r2SCAN + transition-state theory with r2SCAN vibrations predicts that HfAl (#63) (0.2 at% Al above stoichiometry) (remark: this method missed its lab check on diffusion in compounds; a lower path may exist) has an E_a(D_f.u., ∥ b, 300 °C) for net transport of whole formula units, non-tracer of 4.27 eV, a log10[D_f.u. (cm² s⁻¹)] for net mass transport, not tracer diffusion, at 100 °C, ∥ b of -60.5, a log10[D_f.u. (cm² s⁻¹)] for net mass transport, not tracer diffusion, at 300 °C, ∥ b of -40.4, a log10[D_f.u. (cm² s⁻¹)] for net mass transport, not tracer diffusion, at 400 °C, ∥ b of -34.8, a b-axis D_0 of the net-transport diffusivity of complete formula units, not tracer of 0.001 cm²/s and a b-axis activation volume for net diffusive transport of whole formula units (not tracer diffusion) of 0.92 atomic volumes.
LAK ΔSCF on r2SCAN geometries predicts that an O atom (neighbours Ga at 1.83 Å (which has 4 O), In at 1.99 Å (4 O), Zn at 2.04 Å (4 O); 2.85 Å from the defect) at an O vacancy (charge 0; the missing O was bonded to 2 In and 1 Zn; nearest metals In at 1.8 Å, Zn at 2.1 Å, In at 2.5 Å, Ga at 3.1 Å and Ga at 3.6 Å) in reduced-density amorphous InGaZnO₄ (ρ = 5.24 g cm⁻³) (remark: not checked against measurements; a learned potential made the glass) has an O 1s XPS binding energy shift vs. the mean over O atoms in the defect-free film of -0.13 eV.
r2SCAN+rVV10 gives magnesium-doped HfO₂, antipolar orthorhombic phase (Pbca), 3.12% of cation sites doped, 1.56% of oxygen sites vacant as compensation (coherent with the (111) plane of the polar phase at +2% biaxial strain, in its own most stable orientation, one SQS supercell (Hf₃₁MgO₆₃)) a mean Mg charge state from Bader partitioning, positive for electron loss of 1.77 e, a mean Hf charge state from Bader partitioning, positive for electron loss of 2.73 e and a mean O charge state from Bader partitioning, positive for electron loss of -1.37 e.
rev-vdW-DF2 predicts that Al(dmap)(CH3) adsorbed on Ni(111) (dmap: 1-dimethylamino-2-propoxide) has a shortest adsorbate-to-substrate Al–Ni bond distance of 2.41 angstrom, a shortest adsorbate-to-substrate O–Ni bond distance of 2.05 angstrom, an Al–C bond distance in the adsorbate of 1.99 angstrom, a longest C-C bond length in the adsorbate of 1.53 angstrom, an Al–O bond distance in the adsorbate of 1.83 angstrom and a C–O bond distance in the adsorbate of 1.43 angstrom.
r²SCAN gives Tl-doped β-Ga₂O₃ (C2/m, 8.33% of Ga sites substituted, 3.2×10²¹ cm⁻³) (periodic array of neutral dopants, site beside 6 O, at the undoped r2SCAN lattice, a competing form, moved to the site beside 4 O, site symmetry m) (remark: not checked against measurements) an energy relative to the preferred form with site symmetry m of 0.46 eV, a mean nearest-neighbour distance of thallium of 2.056 angstrom, a shortest bond length around Tl of 2.027 angstrom, a max. Tl NN distance of 2.077 angstrom and a displacement of the Tl atom from its ideal lattice site of 0.06 angstrom.
RPBE//r2SCAN+rVV10 predicts that the reaction H* + H* → H2(g) (recombinative desorption) at the two atoms of one dimer (Si-H and Ge-H) on unrelaxed (coherent) Si₀.₇₅Ge₀.₂₅(001)-(2×1) layer with the in-plane lattice of Si, −1.0% strain, H-terminated surface (2.36 nm² surface cell) (remark: not checked against measurements; one random arrangement of the alloy; other bonds change too; the surface rearranged as it relaxed) has a ΔE_rxn (separated products) of 1.33 eV, a ΔE_r to the adsorbed product state, prior to desorption of 1.35 eV and an energy required to desorb the gaseous product of -0.03 eV.
PBE0-D3(BJ)//ωB97X-D3(BJ) gives the gas-phase dissociative ionization e⁻ + HfBr(NMe2)3 → HfBr(NMe2)2⁺ + NMe2 + 2 e⁻ (remark: not checked against measurements) a 0 K thermochemical threshold energy of 10.02 eV.
scalar-relativistic r2SCAN gives the isolated neutral S–Ta diatomic system (lowest-energy state found, ratio of the interatomic potential to the unscreened nuclear repulsion) (remark: not checked against measurements) a V(r)/[Z₁Z₂e²/(4πε₀r)] at a separation of 0.25 Å of 0.160, a V(r)/[Z₁Z₂e²/(4πε₀r)] at a separation of 0.3 Å of 0.122, a V(r)/[Z₁Z₂e²/(4πε₀r)] at a separation of 0.35 Å of 0.0954, a V(r)/[Z₁Z₂e²/(4πε₀r)] at a separation of 0.4 Å of 0.0756, a V(r)/[Z₁Z₂e²/(4πε₀r)] at a separation of 0.45 Å of 0.0601 and a V(r)/[Z₁Z₂e²/(4πε₀r)] at a separation of 0.5 Å of 0.0479.